Calculated properties

[r²SCAN] monoclinic SnGaPt2 [P21/m]: average Pt Bader charge = -0.87 e, average Ga Bader charge = 0.78 e, average Sn Bader charge = 0.95 e